| crystal | space group | system | method | remark | result |
|---|---|---|---|---|---|
| HfTaGe | #139 | - | PBEsol | - | density of electronic states g(E) within roughly 0.4 eV on either side of the Fermi level 0.462 states/eV per atom |
| LaRhCuZn | R3m | - | PBEsol | - | density of electronic states g(E) within roughly 0.4 eV on either side of the Fermi level 0.489 states/eV per atom |
| Cu₁₀Sn₅Te₁₃I₂ | #1 | long dopant–dopant distance | r²SCAN+SOC | doubtful: the average over energy may be far from the value at the Fermi level itself, and can even change the other way | density of electronic states g(E) within roughly 0.4 eV on either side of the Fermi level 0.297 states/eV per atom |
| V₂Al | #139 | neutral vanadium antisite on the Al site, supercell size: 27 atoms | PBEsol | - | density of electronic states g(E) within roughly 0.4 eV on either side of the Fermi level 1.043 states/eV per atom |
| YCoAl₅ | #123 | Ge-for-Al substitution (12-fold site), 1 in every 20 substituted | r2SCAN | doubtful: the k-mesh, or the interpolation on it, may be too coarse | density of electronic states g(E) within roughly 0.4 eV on either side of the Fermi level 0.305 states/eV per atom |
| Y₃PbC | #221 | Bi-for-Pb substitution, 1 in every 8 substituted | r2SCAN | - | density of electronic states g(E) within roughly 0.4 eV on either side of the Fermi level 0.448 states/eV per atom |
| Ti₈AlS₉ | #160 | near configuration | r2SCAN | - | density of electronic states g(E) within roughly 0.4 eV on either side of the Fermi level 0.346 states/eV per atom; energy change ΔE on forming the pair from isolated defects -0.002 eV |
| In₃N₂P | #156 | - | HSE06 | - | density of electronic states g(E) within roughly 0.4 eV on either side of the Fermi level 0.050 states/eV per atom |